Crystal & Space group & Method & DD-r²SCANH direct–fundamental gap difference E_g,dir − E_g [eV] \\
\hline
ordered K₀.₅Li₁.₅Te & P4/nmm & DD-r2SCANH with spin-orbit coupling & 0.00 \\
BaSrPdH₄ & Pnma & DD-r2SCANH with spin-orbit coupling & 0.14 \\
HgSb₂O₆ & P3̄1m & DD-r2SCANH with spin-orbit coupling & 0.80 \\
SrTa₂O₆ & Pbam & DD-r2SCANH with spin-orbit coupling & 0.50 \\
La₃AgSnS₇ & P6₃ & DD-r2SCANH with spin-orbit coupling & 0.14 \\
RbCuC₂ & P4/mmm & DD-r2SCANH with spin-orbit coupling & 0.15 \\
TlSr2VO6 & P21/c & DD-r2SCANH with spin-orbit coupling & 0.39 \\
ScSeBr & Pmmn & DD-r2SCANH with spin-orbit coupling & 0.05 \\
MgTeO₃ & R3̄ & DD-r2SCANH with spin-orbit coupling & 0.37 \\
akimotoite (MgSiO₃) & R3̄ & DD-r2SCANH & 0.10 \\
avogadrite (KBF₄) & Pnma & DD-r2SCANH & 0.04 \\
Sr₂LuSbO₆ & R3̄ & DD-r2SCANH with spin-orbit coupling & 0.20 \\
KTlAg₂S₂ & Pm & DD-r2SCANH with spin-orbit coupling & 0.29 \\
TlAlSi₂Te₆ & P1 & DD-r2SCANH with spin-orbit coupling & 0.30 \\
Ca₂MgSi₂O₇ & P2₁/c & DD-r2SCANH & 0.00 \\
MgInGaTe4 & I-4 & DD-r2SCANH with spin-orbit coupling & 0.10 \\